Simulation summary

[DD-RSH-CAM] tetragonal BaTiO3 (P4mm), Pb on Ti's site (remark: the perfect host is probably unstable at 0 K; spin-orbit coupling matters here, and is left out): (0/2−) defect level above the top of the valence band = 2.99 eV, (0/2−) defect level below the bottom of the conduction band = 1.33 eV
[r2SCAN meta-GGA] amorphous multicomponent oxide with In, Ga and Zn cations in a mole ratio of 1:1:2, In atom (bonded to 5 O at 2.06 to 2.34 Å), defect-free, quenched sample 7 (remark: such values missed their lab check, which had only other elements; a learned potential made the glass; the sign means little, as η is near 1): C_Q (e²qQ/h) of ¹¹⁵In = -199 MHz, EFG tensor asymmetry = 0.96
[HSE06 hybrid DFT] bixbyite indium oxide (No. 206), molybdenum-nitrogen pair (MoIn–NO), in its lowest form at each charge (remark: the supercell may bias an open shell's anisotropy; not checked against measurements): change in defect formation energy at -1.5% volumetric strain under hydrostatic deformation, charge state +1, Fermi level at the VBM = -62 meV, change in defect formation energy at +1.5% volumetric strain under hydrostatic deformation, charge state +1, Fermi level at the VBM = 59 meV, ΔE_f at -2% biaxial strain in the (001) plane, lowest-energy defect orientation, q = +1, E_F = E_VBM = -77 meV, ΔE_f at +2% biaxial strain in the (001) plane, lowest-energy defect orientation, q = +1, E_F = E_VBM = 64 meV, ΔE_form (-1% strain, uniaxial stress ∥ [110], q = +1, E_F at VBM, most stable orientation) = -20 meV, ΔE_form (+1% strain, uniaxial stress ∥ [110], q = +1, E_F at VBM, most stable orientation) = 2 meV
[HSE06 hybrid DFT] monoclinic HfO2 (P21/c), Si on Hf's site next to W on Hf's site, charge -2, spin 1, about C1 symmetry, nucleus: O with 3 Hf at 2.07 to 2.12 Å, 3.84 Å from the atom with the most spin (remark: may be spin-contaminated): smallest-magnitude principal value of the ¹⁷O hyperfine tensor = 20.3 MHz, ¹⁷O A-tensor eigenvalue of intermediate magnitude = 20.8 MHz, largest-magnitude principal value of the ¹⁷O hyperfine tensor = 28.0 MHz, A_iso^core(¹⁷O) = -1.46 MHz
[r2SCAN meta-GGA] amorphous In-Ga-O with In:Ga = 3:1, Ga atom (neighbours O at 1.83, 1.84, 1.91 and 1.97 Å; nearest metal Ga at 3.17 Å; 2.04 Å from the defect) at an O vacancy (charge +2; the missing O was bonded to 3 In and 1 Ga; nearest metals Ga at 2.0 Å, In at 2.3 Å, In at 2.7 Å, In at 2.8 Å and In at 3.1 Å) (remark: not checked against measurements; a learned potential made the glass; without the cell's charged background, about 0.2 eV higher per unit of positive charge; with the core hole its sign may differ): ΔE_B(Ga 1s, initial state) with respect to the pristine-film Ga average = 0.57 eV, change in the atom's initial-state Ga 1s binding energy on introducing the defect = 0.54 eV
[r2SCAN+rVV10 on rev-vdW-DF2 geometries] Ir(111) (clean surface), ordered monolayer of the amine C18H39N (R-NH2 → RNH2*, R = octadecyl), 4.49 molecules per nm², 2 per cell (remark: not checked against measurements; a thicker slab probably binds a little more strongly): grafting energy per molecule from the vapour onto the ungrafted surface (favourable when negative) = -2.68 eV
[r2SCAN+rVV10] rock-salt GaN co-doped with 16.7 at.% Ca and 16.7 at.% Sn (cation basis), stress-free, one quasi-random Ga32Ca8Sn8N48 cell (remark: this method missed its lab check): energy referenced to the wurtzite polymorph = 453.3 meV per formula unit
[r2SCAN+rVV10//rev-vdW-DF2] surface reaction CH₃N(CH₂)CH₃_ads → CH₃N(CH)CH₃_ads + H_ads on RuAl(110), Al/Ru termination (remark: the same calculation in rev-vdW-DF2 missed its lab check; the slab's lower magnetic state isn't used): forward barrier E_a,fwd, referenced to the adsorbed reactant = 0.22 eV
[RPBE on rescaled r2SCAN geometries] one additional S atom incorporated in an amorphous Ta₃₆Si₁₄N₅₀ matrix, mean over cells, without zero-point energy (remark: not checked against measurements; a cell of the glass isn't fully settled; the settled glass's own saddles weren't calculated, which makes the barrier unsure; leaves out a cell with no converged saddle; for H in metallic glasses such barriers are mostly above the measured ones; a learned potential made the glass): permeation activation energy E_P per atom relative to S₂ gas in its triplet state = 2.65 eV
[GGA-PBEsol] c-boron nitride, migration of the silver interstitial, path: the lowest for long-range travel, charge 0 (remark: not checked against measurements): lowest principal value of the migration dipole tensor, P_saddle − ⟨P_ground⟩ with the ground state averaged over its orientations (positive when it dilates the lattice) = -26.9 eV, intermediate principal value of the saddle-point elastic dipole tensor relative to the orientation-averaged ground state (positive = expansive) = -1.2 eV, largest principal value of the saddle-point elastic dipole tensor relative to the orientationally averaged ground-state dipole tensor (positive for lattice expansion) = 29.6 eV
[r2SCAN meta-GGA] amorphous In-Zn-O with In:Zn = 5:1, O atom (bonded to 3 In and 1 Zn; 3.24 Å from the defect) at an O vacancy (charge +2; the missing O was bonded to 2 In and 1 Zn; nearest metals Zn at 2.3 Å, In at 2.3 Å, In at 2.5 Å, Zn at 3.0 Å and Zn at 3.1 Å) (remark: such values missed their lab check; a learned potential made the glass): ¹⁷O NMR quadrupolar coupling parameter C_Q = 2.55 MHz, EFG tensor asymmetry = 0.50
[DD-PBE0 on HSE06 geometries] wurtzite gallium nitride, cadmium-manganese pair (CdGa–MnGa), charge 0, spin 3/2, about Cs symmetry: combined contribution of all cadmium atoms to the net spin magnetisation = 0.00 electrons, combined contribution of all gallium atoms to the net spin magnetisation = 0.10 electrons, combined contribution of all manganese atoms to the net spin magnetisation = 2.97 electrons, combined contribution of all nitrogen atoms to the net spin magnetisation = -0.08 electrons
[PBEsol ΔSCF on r2SCAN+rVV10 geometries] fluorinated wurtzite ZnO(101̄0) (F coverage 11.9 nm⁻²), C atom (bonded to 3 H and N; one of 2 alike) of intact adsorbed SiMe3(NMe2), coverage 0.75 per nm² (remark: its lab check passed, but had no case like this; the surface is metastable, as it has a lower form; a bond of the surface opens): binding energy E_b of the carbon 1s level with respect to the vacuum level of the surface without adsorbates (calibrated to one measured line) = 292.07 eV
[r2SCAN on r2SCAN+rVV10 geometries] SiO₂(101) (α-cristobalite, single SiOH: 4.9 nm⁻²), surface O atom (bonded to Si, and to Si of the adsorbate; 0.1 Å above the adsorbate-free surface's top heavy atom) beside the adsorbed product of the step O-SiMe2(NMe2)* + O3 → O-SiMe(NMe2)(OOOMe)* (earlier: SiMe2(NMe2)2 binds at O-H and loses NMe2 as HNMe2), coverage 0.61 per nm² (remark: the product may have lower forms): atoms-in-molecules (AIM) charge on O in the ground state = -1.63 e, final-state Bader charge of O, including the core-hole charge = -0.91 e
[r2SCAN meta-GGA] Sn diffusion along the coincidence interface of Cu(111) with bcc Ta(110), matched at 14:10 surface cells, rotated by 10.2°, Ta strained by 3.1% and -2.7% (remark: this method missed its lab check; an idealized interface): segregation energy referenced to the solute's lowest-energy site in bulk Cu (negative values favor segregation) = -0.49 eV
[ωB97M-V/SMD//B3LYP-D4] solution-phase process SiF₃(Ge(GeH₃)₃) + H₂O → SiF₃(OH) + GeH(GeH₃)₃ (solvent: water), undissociated molecules at 1 mol/L in pure water, no explicit solvent (remark: checked against only a few measurements): ΔG at 25 °C = -87.8 kJ/mol, electronic reaction energy = -64.7 kJ/mol
[GGA-PBEsol] nickel monoaluminide (No. 221), Nb randomly substituted for Al, 11.8 per 100 lattice sites, or 24% of the Al sites, begun with parallel moments: RMS atomic displacement from lattice sites = 0.16 angstrom, ε_max, largest principal strain against the volume-matched perfect crystal, in any cell, ±2 pp = 2.2 %
[GGA-PBEsol] Ag diffusion along the (11-22)[1-100] symmetric tilt grain boundary in hcp Ru (remark: the same calculation in r2SCAN missed its lab check): segregation energy referenced to the solute's lowest-energy site in bulk Ru (negative values favor segregation) = -0.45 eV
[harmonic transition-state theory on rev-vdW-DF2] reaction MoCp2Cl2* → MoCp2Cl* + Cl* on Mo(110) precovered with 5.7 CH3 per nm², 1.75 nm² cell (remark: this method missed its lab check on clean surfaces' barriers; an adsorbed state may be short-lived; may be too fast, as any rise to the separated fragments isn't counted): log10 of the forward rate constant in s⁻¹ at 200 °C = 7.1, log10 of the forward rate constant in s⁻¹ at 300 °C = 8.1, log10 of the forward rate constant in s⁻¹ at 400 °C = 8.8
[r2SCAN+rVV10] a free-standing (110) film of 6 cation layers cut from tetragonal (P42/nmc) ZrO2, indexed on a 3.6 × 3.6 × 5.2 Å cell, with 2 NH3 taken up on each face per 26 Å² cell (remark: not checked against measurements; the bare film is only metastable; it may have no barrier to the lower form; sensitive to the arrangement of H; only metastable): ΔIP vs. bare film (bulk VBM reference, mean of both surfaces) = -2.62 eV
[HSE06 + one-dimensional multiphonon theory] germanium-I, phosphorus-phosphorus pair (PGe–PGe), net spin 1 μB at charge +1 and 0 μB at charge 0 (remark: the pair isn't bound at some charges; other routes probably dominate; depends on where the coupling is taken; such values missed their lab check badly, and real capture can be far faster): direct MPE hole capture cross section at room temperature (initial charge 0) = 2.2e-21 cm², direct MPE hole capture cross section at 150 K (initial charge 0) = 9.5e-22 cm², direct MPE hole capture cross section at 450 K (initial charge 0) = 2.9e-21 cm², hole trapping coefficient at room temperature via direct multiphonon emission, trap charge state 0 prior to capture = 4.2e-14 cm³/s, apparent activation energy E_σ for hole capture at charge 0, from the cross-section near 300 K = 0.02 eV
[r2SCAN meta-GGA] Cu on the W site at the (114)[11̄0] symmetric tilt grain boundary in C11b WSi₂, substituting on the most compressed W site, one solute atom per 0.82 nm² (remark: not checked against measurements): solute segregation energy, referenced to a substitutional site in bulk WSi₂ (negative values favour segregation) = -0.13 eV
[LC-ωPBE-D3(BJ)/SMD//B3LYP-D4] Si–N bond cleavage in the silicon nitride cluster model Si(NHSiH₃)(OH)₂-NHSiH₃ by HF with H₃PO₄ in aqueous solution, 3 further explicit waters, etchant at 1 mol/L, its parts already together, associative path (remark: this method missed its lab check; ωB97M-V's Si-N barriers are far below those from measured etch rates): maximum Gibbs energy rise from the reactants or any minimum to a later transition state at 25 °C = 39.6 kJ/mol, log10 of the Eyring rate constant per bond (s⁻¹) at 25 °C and 1 M preassociated etchant = 5.9
[rev-vdW-DF2 on r2SCAN+rVV10 geometries] As₂Se₃ in non-crystalline form, reaction As-Se + HCl → As-Cl + H-Se of one molecule with one As-Se bond, at one 2.42 Å bond picked as typical, with the attacked As bonded to 3 Se, and the leaving Se to 2 As at an angle of 100° to the bond (remark: barely checked against measurements; a learned potential made the glass; probably about 0.2 eV too low, to judge by coupled cluster on molecules; a higher saddle may lie on the way): E_TS (vs. free gas + empty glass) = 0.96 eV, energy barrier relative to the most stable pre-reaction complex at the bond = 0.20 eV